PBE predicts that the (100) surface of Pb2SSe (Pmn21) (8.6 Å film) has an ionization potential of 4.48 eV. r²SCAN predicts that the (001) face of Co1 Ge1 Ni1 Si1 (P21/m, No. 11) (17.6 Å thick film) has a density of states within about 0.2 eV of the Fermi level of 0.432 states/eV per atom. SevenNet-l3i5 (machine-learned potential) gives MgCdZnS2O (Cmc21) a shear modulus (Hill average) of 19.54 GPa, a Young's modulus (Hill average) of 53.22 GPa, a highest zone-centre vibration of the computed cell of 407.0 cm⁻¹ and an energy of mixing from MgCdZnO3 and MgCdZnS3 in the Cmc21 structure of 27.00 meV/atom. AM05 predicts that the (10-10) surface of TaN (P-62m) (16.4 Å film) (remark: doubtful: it includes the strain energy of another functional's geometry) has a surface energy of 3.10 J/m². LDA gives Ni2AuAg (C2/m) a density of states within about 0.2 eV of the Fermi level of 1.215 states/eV per atom, a mean Fermi velocity of 2.688 10⁵ m/s, a spin polarisation near the Fermi level of -61.43 % and a largest spin moment on one atom of 0.403 μB. r²SCAN+D3(BJ) predicts that a sheet of 4H-SnS2 (2-layer-thick film) has an electron affinity of 5.27 eV. Experimentally, SnS2 (P-3m1) has an electron affinity of 4.2 eV. PBE gives ZnSiN2 (R-3m) (remark: without LO-TO splitting) a highest zone-center phonon frequency of 704 cm⁻¹. PBE+D3 gives a sheet of Ge1 Se6 Sn2 (C2/m, No. 12) (1 layer thick) an ionization potential of 5.80 eV. SevenNet-0 (machine-learned potential) predicts that B1 In4 P5 (Cm, No. 8) has a volume of 22.6 Å³ per atom. WC predicts that the (010) face of O2 Si1 (Cc, No. 9) (12.8 Å thick film) has an electron affinity of 4.49 eV. Experimentally, O2 Si1 (phase not stated) has an electron affinity of 0.9 eV. PBEsol gives the (100) surface of PtGe2 (Pnnm) (5.8 Å film) a density of states within about 0.2 eV of the Fermi level of 0.620 states/eV per atom. LDA gives the (001) face of ordered Si0.5Ge0.5 (C2/c, No. 15) (13.9 Å layer with hydrogen surface passivation) (remark: doubtful: it includes the strain energy of another functional's geometry) a surface energy relative to the bulk and H2 molecules of 0.233 J/m².